First-principles data

formula	symmetry	system	measured	functional	remark	result
magnesium orthovanadate	Cmce	-	-	r²SCAN+D3(BJ)	-	ΔH$_f$ -2.86 eV/atom
BaCaTe$_4$ (100)	P4/nbm	film thickness 3.4 Å	-	r²SCAN+D3(BJ)-ATM	-	surface energy γ 0.57 J m-2
ScPt$_5$Zn$_4$ (101)	P4/mmm	film thickness 11.4 Å	-	r²SCAN+D3(BJ)+SOC	-	computed electronic band gap 0.00 eV
zinc molybdate (001)	P2/c	film thickness 9.7 Å	bulk ZnMoO4 (wolframite, P2/c): band gap = 3.22 eV	HSE06	-	computed electronic band gap 4.68 eV
Sc$_2$FeSi$_2$	C2/m	-	-	LDA	-	DOS near E$_F$ (about ±0.2 eV) 0.675 states/eV per atom
Ba$_3$Lu$_2$O$_6$ (101)	I4/mmm	film thickness 12.6 Å	-	HSE06	-	ionization energy 4.94 eV
CdHgZn$_2$Te$_4$	P-4m2	selenium on the tellurium site (next to 2 Hg and 2 Zn), 12.5% Se substitution	-	HSE06	-	computed largest gap near E$_F$ 1.220 eV; computed occupied-unoccupied gap 1.220 eV
OsAlO$_4$	P2$_1$/c	-	-	SCAN+rVV10	-	net spin moment 0.16 Bohr magnetons per atom
In2Al4P5As	P3m1	Sn substituting for In (site 1 of 2), 12.5% Sn	-	LDA	doubtful: the moment doesn't fit the electron count, so bands are partly filled on this k-mesh	total spin moment per cell 0.628 μ_B; highest spin moment of any atom 0.058 μ_B
OsOCl2	Immm	N substituting for O, 1 in 9	-	LDA	-	DOS near E$_F$ (about ±0.4 eV) 0.226 states/eV per atom
Y$_2$Ir$_4$NiGa$_3$	C222	-	-	r²SCAN+SOC	-	DOS near E$_F$ (about ±0.4 eV) 0.629 states/eV per atom
TiVCl$_6$	C2/m	manganese on the vanadium site, on 1 of 4 sublattice sites	-	HSE06	-	computed largest gap near E$_F$ 1.265 eV; computed occupied-unoccupied gap 1.265 eV; total spin moment per cell 2 μ_B; highest spin moment of any atom 4.543 μ_B
YMnFeSi$_2$ (100)	I-4m2	film thickness 3.8 Å	-	PBEsol	-	average nearest-neighbor distance ⟨d$_{NN}$⟩ 2.407 Å; slab thickness between the outermost nuclei 2.988 Å; smallest interatomic separation 2.257 Å
RhNiCuZn (110)	F-43m	film thickness 6.1 Å	-	r²SCAN+rVV10	-	surface energy γ 2.13 J m-2
Sc$_3$In$_2$AlN$_6$	Pmm2	neutral indium vacancy defect (site 1 of 2), supercell size: 48 atoms, reference: pure elements	-	r2SCAN	-	defect formation energy 4.98 eV
AlAsSiS	-	gallium on the aluminum site in a sheet, on 1 of 12 sublattice sites	-	GAM	doubtful: it includes the strain energy of another functional's geometry	substitutional energy -0.64 eV
Mg$_2$HfGa$_5$	I4/mmm	-	-	HISS	-	computed electronic band gap 0.00 eV
VMo$_4$Si$_3$ (101)	I4/mcm	film thickness 6.4 Å	-	HSE06	-	computed electronic band gap 0.00 eV
ZrTiSnS$_6$	P3m1	neutral titanium vacancy defect, supercell size: 36 atoms, reference: pure elements	-	rVV10	-	defect formation energy 6.86 eV
RuCo$_2$Ni$_2$Al$_5$ (110)	P4mm	film thickness 4.1 Å	-	WC	-	net spin moment 0.08 Bohr magnetons per atom
Ag$_{12}$CuAu	Cmmm	-	-	PET-OMat-S (machine-learned potential)	-	ΔH$_f$ 0.00 eV/atom
HfNbTe$_4$	P-3m1	aluminum on the niobium site, on 1 of 4 sublattice sites	-	r²SCAN+D3(BJ)	-	a 3.890 Å; unit-cell parameter c 13.40 Å; mean dopant–neighbour distance over the 6 closest atoms 2.790 Å; volume change per atom 2.053 %
Mg$_2$HgZn$_2$Te$_5$ (100)	Imm2	film thickness 6.7 Å	-	HSE06	-	computed E$_g$ (direct) 2.522 eV
Zr$_6$RuTe$_2$	P31m	sulfur on the tellurium site, on 1 of 6 sublattice sites	-	r2SCAN	-	substitutional energy -0.63 eV
YGa$_3$	R-3m	-	-	PBEsol	-	ΔH$_f$ -0.60 eV/atom
CuHgF$_5$	P-1	-	-	MN15	-	computed occupied-unoccupied gap 3.618 eV; highest spin moment of any atom 1.108 μ_B
Zr$_2$N$_2$O	I4/mmm	-	-	HSE06	-	computed electronic band gap 2.70 eV
IrGa2	P-62m	In substituting for Ga (12-fold site), 1 in 18	-	r²SCAN+SOC	-	DOS near E$_F$ (about ±0.4 eV) 0.281 states/eV per atom
AgGaP$_2$Se$_6$	C2	-	AgGaP2Se6 (β, trigonal): density = 5.05 g/cm³ (calculated from lattice parameters, X-ray density)	HSE06+D3	-	D$_{calc}$ 4.904 g cm⁻³; average nearest-neighbor distance ⟨d$_{NN}$⟩ 2.300 Å; a 6.364 Å; cell length b 11.03 Å; unit-cell parameter c 7.172 Å; cell angle beta (conventional cell) 106.4 degrees
Pt$_3$In$_2$Sb	Cmcm	-	-	PBEsol	without LO-TO splitting	maximum zone-center phonon frequency (no LO-TO splitting) 204 cm-1
ZrNiCuAl	F-43m	-	-	r2SCAN	-	a 6.139 Å; D$_{calc}$ 6.902 g cm⁻³; average nearest-neighbor distance ⟨d$_{NN}$⟩ 2.658 Å; smallest interatomic separation 2.658 Å
Al$_2$InGaSe$_2$S$_2$	Cm	-	-	PET-MAD-S 1.6+D3(BJ) (machine-learned potential)	-	compression modulus 24 GPa